First-principles data

r2SCAN ΔSCF on r2SCAN+rVV10 geometries predicts that a C atom (in C10H31N5Ta; bonded to 3 H and N; one of 10 alike) of reacted Ta(NMe2)5 (turned into C10H31N5Ta (with H from the slab, on Ga and O)) on a-InGaZnO4 functionalized with OH at 6.9 groups/nm² (adsorption density 0.86 nm⁻²) (remark: not checked against measurements; one small patch, and a learned potential made the glass; the surface is metastable, as it has a lower form; other products may be lower) has a core-level C 1s binding-energy shift (relative to C bonded to 3 H and N in gaseous Ta(NMe2)5) of 0.03 eV, an initial-state part of the C 1s shift (relative to C bonded to 3 H and N in gaseous Ta(NMe2)5) of 0.81 eV and a final-state (screening) part of the C 1s shift (relative to C bonded to 3 H and N in gaseous Ta(NMe2)5) of -0.78 eV.